DFT results

1. diamond cubic Si in Fd-3m, interstitial N next to interstitial O, charge -1, Cs symmetry, local vibrational mode: the 5th highest of 5, mostly of atoms other than the defect's O and N: DFT-r2SCAN harmonic wavenumber 567 cm-1
2. OH-terminated α-Al₂O₃(0001) with 15.3 bridging OH nm⁻², band of the bend of OH bonded to two Al (one mode per cell) at the reacting site after the step O-MoF5* + H2O → O-MoF4(OH)* + HF (earlier: MoF6 binds at O-H and loses F as HF), computational cell 1.4 nm² in area: DFT-PBEsol (remark: such values missed their lab check in r2SCAN+rVV10; the product may have lower forms; less sure, as it couples to atoms that were held) harmonic wavenumber 941 cm-1
3. hydroxylated (101) face of α-cristobalite SiO₂ with 4.9 OH nm⁻² present as single silanols, band of the antisymmetric N-C stretch of CH3 bonded to N (mixed with the rock of CH3 bonded to C; rock of CH3 bonded to N; one mode per cell) at the reacting site after the step O-H* + Mo(NtBu)2(NMe2)2 → O-Mo(NtBu)2(NMe2)* + HNMe2, computational cell 1.6 nm² in area: rev-vdW-DF2 (remark: such values missed their lab check in r2SCAN+rVV10; the product may have lower forms) harmonic wavenumber 1150 cm-1
4. hydroxylated (1̄11)-oriented monoclinic HfO₂ surface with 2.3 × 10¹⁴ terminal and 2.3 × 10¹⁴ bridging OH per cm², band of the antisymmetric deformation of CH3 bonded to O (6 modes per cell) at the reacting site after the step O-H* + Hf(OMe)4 → O-Hf(OMe)3* + MeOH, computational cell 1.3 nm² in area: rev-vdW-DF2 (remark: such values missed their lab check in r2SCAN+rVV10; the product may have lower forms) harmonic wavenumber (intensity-weighted mean) 1445 cm-1
5. H-saturated Si₀.₅Ge₀.₅(100)-(2×1) with one H per dimerized surface atom, loss peak (mostly the Si-H stretch of SiH bonded to three Ge) in the infrared difference spectrum (after less before, reacting groups only, field normal to the surface, 20 cm-1 line width) of the step Si-H* + SiMe3(NMe2) → Si-SiMe3* + HNMe2, computational cell 1.2 nm² in area: r2SCAN+rVV10 (remark: one random arrangement of the alloy; the product may have lower forms) harmonic wavenumber 2159 cm-1
6. β-Si₃N₄(0001) surface terminated with 6.0 NH₂ and 6.0 NH per nm², band of the rock of CH3 bonded to Si (mixed with the antisymmetric Si-C stretch of CH3 bonded to Si; the 2nd highest in wavenumber of 3 such; 2 modes per cell) at the reacting site after the step N-H* + SiMe2(NMe2)2 → N-SiMe2(NMe2)* + HNMe2, computational cell 1.5 nm² in area: r2SCAN+rVV10 (remark: such values missed their lab check in r2SCAN+rVV10; the product may have lower forms) harmonic wavenumber (intensity-weighted mean) 781 cm-1, harmonic wavenumber with D in place of H 692 cm-1
7. clean AlAs(110), band of the antisymmetric deformation of CH3 bonded to C (6 modes per cell) at the reacting site after the step AsH2C(CH3)3(g) → AsHC(CH3)3* + H* (at two bonded surface atoms (bare Al and bare As)), computational cell 1.4 nm² in area: r2SCAN+rVV10 (remark: the product may have lower forms) harmonic wavenumber (intensity-weighted mean) 1479 cm-1, harmonic wavenumber with D in place of H 1062 cm-1
8. clean Si0.75Ge0.25(001)-2×1, band of the umbrella of GeH3 bonded to Si (one mode per cell) at the reacting site after the step GeH4(g) → GeH3* + H* (at the two atoms of one dimer (bare Si and bare Si)), computational cell 2.4 nm² in area: rev-vdW-DF2 (remark: the product may have lower forms) harmonic wavenumber 745 cm-1